Computed values

When Ag₁₆InAl₈B₇S₃₂ (I4̄, No. 82) is calculated with B3LYP, the calculated band gap including spin-orbit coupling is 3.16 eV, the ρ is 4.08 g/cm^3 and the decomposition energy (negative if stable) is 85 meV/atom.

We ran HSEsol on Sr16CdZn7P16 (P1) and found that its calculated band gap including spin-orbit coupling is 1.50 eV, its ρ is 4.14 g/cm^3 and its decomposition energy (negative if stable) is 1 meV/atom.

We ran HSE06 hybrid DFT on Ag₄Ta₇(AsF₆)F₄₂ (P1, No. 1) and found that its calculated band gap including spin-orbit coupling is 3.08 eV.

We ran HSE06 hybrid DFT on Ba₁₂La₇ScTi₈Nb₈O₆₀ (P3m1, No. 156) and found that its calculated band gap including spin-orbit coupling is 4.06 eV.

We ran HSEsol on PbHg₃Cd₈S₁₂ (P1, No. 1) and found that its calculated band gap including spin-orbit coupling is 1.34 eV, its ρ is 5.70 g/cm^3 and its decomposition energy (negative if stable) is 36 meV/atom.

When Sr₇Bi₁₂MgO₃₈ (R3, No. 146) is calculated with r2SCANh, the calculated band gap including spin-orbit coupling is 1.56 eV, the ρ is 6.90 g/cm^3 and the decomposition energy (negative if stable) is 102 meV/atom.

When TlAg₁₅Ga₁₆Se₂₄S₈ (P1, No. 1) is calculated with r2SCANh, the calculated band gap including spin-orbit coupling is 1.57 eV, the ρ is 5.48 g/cm^3 and the decomposition energy (negative if stable) is 18 meV/atom.

When Sr₁₆Y₈Ta₇VO₄₈ (I4/m, No. 87) is calculated with HSE06 hybrid DFT, the calculated band gap including spin-orbit coupling is 3.59 eV.

When LuTi₈Nb₈Sb₇O₄₈ (P1, No. 1) is calculated with r2SCANh, the calculated band gap including spin-orbit coupling is 3.31 eV, the ρ is 5.54 g/cm^3 and the decomposition energy (negative if stable) is 23 meV/atom.

We ran r2SCANh on Mg₄₀Zn₇SnN₃₂ (Imm2, No. 44) and found that its calculated band gap including spin-orbit coupling is 0.84 eV, its ρ is 3.39 g/cm^3 and its decomposition energy (negative if stable) is 134 meV/atom.

When TlIn₇Sb₂₄S₄₈ (Cm, No. 8) is calculated with HSE06+D3, the calculated band gap including spin-orbit coupling is 1.86 eV, the ρ is 4.66 g/cm^3 and the decomposition energy (negative if stable) is 121 meV/atom.

We ran r2SCANh on Ga₃AlNb₁₂O₃₆ (Cm, No. 8) and found that its calculated band gap including spin-orbit coupling is 3.92 eV, its ρ is 5.17 g/cm^3 and its decomposition energy (negative if stable) is 102 meV/atom.

When Sr₂₄HfGe₇O₄₀ (Imm2, No. 44) is calculated with r2SCANh, the calculated band gap including spin-orbit coupling is 4.29 eV, the ρ is 5.31 g/cm^3 and the decomposition energy (negative if stable) is 52 meV/atom.

When Ba16Ti7SnSe32 (Cm) is calculated with HSEsol, the calculated band gap including spin-orbit coupling is 2.61 eV, the ρ is 5.02 g/cm^3 and the decomposition energy (negative if stable) is 2 meV/atom.

We ran HSE06 hybrid DFT on ordered In₀.₈₇₅Al₀.₁₂₅Sb (F4̄3m, No. 216) and found that its calculated band gap including spin-orbit coupling is 0.27 eV, its ρ is 5.47 g/cm^3 and its decomposition energy (negative if stable) is 7 meV/atom.

We ran HSEsol on Ag₈Ga₇BTe₈S₈ (P1, No. 1) and found that its calculated band gap including spin-orbit coupling is 1.60 eV, its ρ is 5.66 g/cm^3 and its decomposition energy (negative if stable) is 59 meV/atom.

When KAu₃₁S₁₆ (R3̄m, No. 166) is calculated with B3LYP, the calculated band gap including spin-orbit coupling is 2.92 eV, the ρ is 8.57 g/cm^3 and the decomposition energy (negative if stable) is 11 meV/atom.

We ran r2SCANh on Mg₁₆Sn₈Ge₈SbP₃₁ (P1, No. 1) and found that its calculated band gap including spin-orbit coupling is 2.21 eV, its ρ is 3.30 g/cm^3 and its decomposition energy (negative if stable) is 15 meV/atom.

We ran r2SCANh on LiAg₇Al₈O₁₆ (P1, No. 1) and found that its calculated band gap including spin-orbit coupling is 2.25 eV, its ρ is 5.15 g/cm^3 and its decomposition energy (negative if stable) is 74 meV/atom.

When YBi₇In₈O₂₄ (P1, No. 1) is calculated with r2SCANh, the calculated band gap including spin-orbit coupling is 3.65 eV, the ρ is 8.59 g/cm^3 and the decomposition energy (negative if stable) is 48 meV/atom.

When LaBi₁₆Sc₁₅O₄₈ (R3, No. 146) is calculated with r2SCANh, the calculated band gap including spin-orbit coupling is 3.72 eV and the ρ is 7.28 g/cm^3.

We ran HSE06+D3 on YAu₃(NO₂)₄(NO₃)₁₆ (P1̄, No. 2) and found that its calculated band gap including spin-orbit coupling is 3.51 eV, its ρ is 2.89 g/cm^3 and its decomposition energy (negative if stable) is 8 meV/atom.

We ran HSEsol on PbCd₁₆Zn₇Se₁₆S₈ (Pm, No. 6) and found that its calculated band gap including spin-orbit coupling is 1.48 eV, its ρ is 5.45 g/cm^3 and its decomposition energy (negative if stable) is 42 meV/atom.

When CaMg₇Zn₈Si₁₆As₃₂ (I4̄, No. 82) is calculated with r2SCANh, the calculated band gap including spin-orbit coupling is 1.87 eV, the ρ is 4.12 g/cm^3 and the decomposition energy (negative if stable) is 36 meV/atom.

When BiZn₂₄Ga₂₃O₂₄N₂₄ (Cm, No. 8) is calculated with HSE06 hybrid DFT, the calculated band gap including spin-orbit coupling is 2.10 eV.

We ran HSEsol on In₂₄Al₇SbN₃₂ (P1, No. 1) and found that its calculated band gap including spin-orbit coupling is 0.81 eV, its ρ is 6.53 g/cm^3 and its decomposition energy (negative if stable) is 90 meV/atom.

We ran HSEsol on Ag₁₆MgBe₇Si₈Te₃₂ (I4̄, No. 82) and found that its calculated band gap including spin-orbit coupling is 1.51 eV, its ρ is 5.78 g/cm^3 and its decomposition energy (negative if stable) is 2 meV/atom.

We ran HSE06 hybrid DFT on TlAgGa₂Al₈S₁₆ (I4̄m2, No. 119) and found that its calculated band gap including spin-orbit coupling is 2.94 eV, its ρ is 2.97 g/cm^3 and its decomposition energy (negative if stable) is 54 meV/atom.

We ran r2SCANh on Ba₁₂Sr₄PbTi₁₅O₄₈ (R3m, No. 160) and found that its calculated band gap including spin-orbit coupling is 3.65 eV, its ρ is 5.98 g/cm^3 and its decomposition energy (negative if stable) is 10 meV/atom.

We ran HSE06 hybrid DFT on BiSc31O32(O2)16 (Cm) and found that its calculated band gap including spin-orbit coupling is 4.34 eV.

We ran HSE06+D3 on ordered In₀.₈₇₅Al₀.₁₂₅As (F4̄3m, No. 216) and found that its calculated band gap including spin-orbit coupling is 0.75 eV, its ρ is 5.58 g/cm^3 and its decomposition energy (negative if stable) is 9 meV/atom.

We ran r2SCANh on Ag₁₈BiIn₈Al₉O₃₆ (P3̄m1, No. 164) and found that its calculated band gap including spin-orbit coupling is 1.81 eV, its ρ is 6.95 g/cm^3 and its decomposition energy (negative if stable) is 120 meV/atom.